Computed values

| formula | system | functional | ground-state q_Bader(O) [e] | Bader atomic charge q(O) in the core-hole final state, hole charge counted [e] | adsorbate Bader electron gain in the core-hole state (overstates charge transfer) |
|---|---|---|---|---|---|
| bare monoclinic HfO2(-111) | O atom (bonded to C, and to Hf of the surface; O-C 1.19 Å, O-surface Hf 2.32 Å) of intact adsorbed CoCp(CO)2, coverage 0.76 per nm² | r²SCAN on r²SCAN+rVV10 geometries | -1.27 | -0.77 | 0.21 |